Task: estimate the BLYP result for Sr2LuAsO6 (Fm-3m).
Answer: max. Γ phonon freq. (computed cell) 735.0 cm⁻¹, Poisson's ratio (Voigt–Reuss–Hill average) 0.261, longitudinal wave velocity of the polycrystalline aggregate 6.099 km/s, transverse acoustic velocity vT in polycrystalline form 3.471 km/s and elastic-constant Debye temperature TD 482.9 K

Q: What does MS-B86bl give for ordered Rb2S0.5Se0.5 (P4/mmm) (on the lattice of K4SSe)?
A: The calculated E_gap is 2.75 eV.

Task: estimate the hybrid DFT (HSE06) result for TiMo5Sb2 (P-4m2) (remark: without LO-TO splitting).
Answer: top zone-centre optical mode 286 cm⁻¹

Task: estimate the DFT (PBEsol) result for ordered AlP0.4Sb0.6 (I-4m2).
Answer: elastic stiffness coefficient c13 48.48 GPa, elastic stiffness coefficient c33 93.78 GPa, elastic stiffness coefficient c44 42.33 GPa, Poisson's ratio (Voigt–Reuss–Hill average) 0.276, theoretical Vickers hardness (Hv, empirical model) 5.114 GPa and longitudinal wave velocity of the polycrystalline aggregate 5.455 km/s

Q: What does hybrid DFT (HSE06) give for MgIrGa (I4mm)?
A: The atomic volume is 15.1 Å³/atom.

Task: estimate the DFT (r2SCAN) result for AuAlS2 (R-3m).
Answer: hole eff. mass (directional harmonic avg.) 0.624 mₑ, Hill shear modulus 33.56 GPa, E_Hill 89.38 GPa, elastic stiffness coefficient c11 123.8 GPa and elastic stiffness coefficient c12 38.88 GPa

Task: estimate the DFT (r2SCAN) result for zirconium(IV) oxide (P4_2/nmc) (at 20 GPa).
Answer: lattice parameter a 3.521 angstrom, cell parameter along the c axis 5.021 angstrom, theoretical density 6.574 g cm⁻³, average nearest-neighbor distance ⟨dNN⟩ 2.074 angstrom, shortest O–neighbor distance in the first coordination shell 2.074 angstrom and longest O bond length in the first coordination shell 2.074 angstrom
In experiments on ZrO2 (tetragonal, P42/nmc) at ambient pressure, a = 5.11 Å (face-centred fluorite-type cell) and the density is 6.1 g/cm³.

Task: estimate the PET-MAD-S 1.6 (machine-learned potential) result for InGa2Al2Sb5 (I-4m2).
Answer: atomic volume 30.3 Å³/atom

Task: estimate the hybrid DFT (HSE06) result for NiCu4 (I4/m) (-1.2% biaxial strain in the (001) plane).
Answer: lowest optical phonon frequency at Γ (imaginary shown as negative) 158.3 cm⁻¹

Task: estimate the PBEsol+DMFT result for iron dioxide (P4_2nm).
Answer: largest persistent d-electron local moment in the paramagnet 1.960 μB, largest unscreened (instantaneous) d-shell local moment 2.392 μB and QP mass enhancement 4.682

Q: What does hybrid DFT (HSE06) give for V5Mo (P4/mmm)?
A: The enthalpy of formation is -0.05 eV per atom.

Q: What does hybrid DFT (HSE06) give for IrPTe (Pca21)?
A: The calculated E_gap is 1.37 eV.

Task: estimate the DFT (r2SCAN) result for Cs2SnZn2Te4 (C2/m).
Answer: atomic volume 36.4 Å³/atom

Task: estimate the PET-OMat-S (machine-learned potential) result for HfNbTi2C4 (P2/m).
Answer: bulk modulus B0 251 GPa

Q: What does PET-OMat-S+D3(BJ) (machine-learned potential) give for In2Al5Sb7 (I-4m2)?
A: The bulk modulus B0 is 50 GPa.

Q: What does PET-OMAD-S (machine-learned potential) give for CsRbV2N4 (F-43m)?
A: The Hill shear modulus is 38.16 GPa, the E_Hill is 102.7 GPa, the max. Γ phonon freq. (computed cell) is 1057 cm⁻¹, the Poisson's ratio (Voigt–Reuss–Hill average) is 0.346, the longitudinal wave velocity of the polycrystalline aggregate is 6.029 km/s and the transverse acoustic velocity vT in polycrystalline form is 2.929 km/s.

Task: estimate the DFT (r2SCAN) result for BaIr (R-3m) (remark: doubtful: the run may have ended in a false, metastable or unconverged electronic or spin state).
Answer: net magnetic moment μ 0.42 Bohr magnetons per atom

Task: estimate the HSEsol result for TiCuAl2 (I-4m2) (remark: without LO-TO splitting).
Answer: top zone-centre optical mode 366 cm⁻¹

Q: What does DFT (LDA) give for AuIrTe2 (R-3m)?
A: The enthalpy of formation is 0.21 eV per atom.

Q: What does DFT (PBEsol) give for Lu2TiCo3 (P2/m)?
A: The DOS within ~0.4 eV of EF is 0.715 states/eV per atom, the spin polarization near the Fermi level is 2.54 % and the highest spin moment of any atom is 0.504 μB.

Task: estimate the PET-MAD-S 1.6 (machine-learned potential) result for Na4BaP2 (R-3m).
Answer: atomic volume 25.2 Å³/atom

Task: estimate the MACE-MPA-0+D3(BJ) (machine-learned potential) result for Rb2SrCd2O4 (C2/m).
Answer: lowest optical phonon frequency at Γ (imaginary shown as negative) 64.63 cm⁻¹

Q: What does DFT (r2SCAN) give for Ni2CuIn (Pmmm)?
A: The enthalpy of formation is -0.01 eV per atom.

Task: estimate the DFT (r2SCAN) result for Ag2SiSe3 (P2_1/c) (-2.4% uniaxial strain along [010]) (remark: without LO-TO splitting).
Answer: top zone-centre optical mode 463 cm⁻¹